DFT results

According to r2SCAN+rVV10, an O atom (bonded to C and Hf, and to Al of the surface) of intact adsorbed Hf(OiPr)4 on Al2O3 (amorphous, 7.2 surface OH per nm²) (θ = 0.45 nm⁻²) (remark: one small patch, and a learned potential made the glass; the surface is metastable, as it has a lower form) has an O–C bond length of 1.43 angstrom, an O–Hf bond length of 2.25 angstrom, an adsorbate–surface O–Al bond length of 1.84 angstrom and a height along the surface normal, measured from the adsorbate-free slab's topmost heavy atom of 0.0 angstrom.